Hf2S4Te2Zr (P3m1) / rVV10 / electronic density of states near the Fermi level (within about 0.2 eV) 0.270 states/eV per atom / arithmetic mean of the Voigt and Reuss shear moduli 20.39 GPa / isotropic Young's modulus in the Voigt–Reuss–Hill (VRH) scheme 50.87 GPa / second-order elastic constant C11 98.46 GPa / second-order elastic constant C12 20.64 GPa / second-order elastic constant C13 12.59 GPa
Mg2Se4TeZn3 (Imm2) / DFT-PBEsol (remark: doubtful) / direction-averaged hole mass mh (harmonic mean) 0.637 m₀
AlAs4B2Ga (Pm) / DFT (r2SCAN) / direction-averaged hole mass mh (harmonic mean) 0.202 m₀ / maximum phonon frequency at Γ (simulation cell) 642.1 cm^-1
K3S2SbSe2 (Fmm2) / DFT (r2SCAN) / static dielectric constant 7.4
AgRbS4Sb2 (C2) / DFT-PBEsol (remark: without LO-TO splitting) / ω_max(Γ) 341 cm^-1
K2PdO2 (Cmc21) / DFT (r2SCAN) / average volume per atom 16.5 A^3/atom
Ga5Pd (P-62m) / hybrid DFT (HSE06) / heat of formation -0.15 eV per atom
XeBr2 (xenon(II) bromide) (I4/mmm) / rVV10 / heat of formation -0.16 eV per atom
Ge2O8TaY (I-4) / DFT-PBEsol (remark: without LO-TO splitting) / ω_max(Γ) 774 cm^-1
Pt4Sb4Zr3 (I-42m) / DFT (r2SCAN) / CBM effective mass 0.41 m₀
Ru3Si2W (P4/mmm) / TPSS / average volume per atom 13.2 A^3/atom
Br6In2Ra (R3) / MS1 (remark: doubtful: it includes the strain energy of another functional's geometry) / heat of formation -1.31 eV per atom